Computed values

At the PBEsol ΔSCF on r2SCAN geometries level, the Si-H pair (Si_Ga–Hᵢ) in zinc-blende gallium(III) arsenide (charge 0, atom: As with 3 Ga at 2.46 Å and 1 Si at 2.80 Å, 2.8 Å from the defect) (remark: such values missed their lab check; one k-point can split like atoms by about 0.3 eV) shows an As 3d core-electron binding energy shift (ΔCEBE) relative to the pristine lattice of -0.26 eV.
At the r2SCAN ΔSCF on HSE06 geometries level, an As atom (bonded to 1 Ga at 2.46 Å, 1 Al at 2.51 Å and 1 In at 2.69 Å; 0.0 Å from the defect's centre; 0.8 Å into the In0.5Ga0.5As from the interface) at an As dangling bond (backed by one Al, one Ga and one In) (charge -1; 0.8 Å into the In0.5Ga0.5As from the interface) in a stack of Al2O3 on As-terminated In0.5Ga0.5As(001) (remark: atoms' shifts narrowly missed their lab check; one small model of the interface; the alloy is an ordered stand-in) shows a defect-induced shift in the As 3d binding energy of the same atom of -1.37 eV.
According to HSE06 ΔSCF on r2SCAN geometries, the As-O pair (As_Si–Oᵢ) in diamond cubic elemental silicon (space group Fd-3m) (charge +1, atom: As with 4 Si at 2.38 to 2.43 Å and 1 O at 2.95 Å, part of the defect) (remark: such values missed their lab check; one k-point can split like atoms by about 0.3 eV) has an As 3d core-level binding energy shift relative to substitutional As on the Si site in charge state +1 of -0.14 eV.
According to r2SCAN ΔSCF, a Sb substitutional on B (SbB) in zinc-blende boron monoarsenide (charge 0, atom: As with 3 B at 2.04 Å, 1 Sb at 2.66 Å and 3 As at 2.83 Å, 2.7 Å from the defect) (remark: such values missed their lab check) has an As 3d core-electron binding energy shift (ΔCEBE) relative to the pristine lattice of -1.05 eV, an As 3d initial-state CLS vs. defect-free bulk of -0.54 eV and a final-state term of the As 3d CLS (referenced to the defect-free bulk) of -0.51 eV.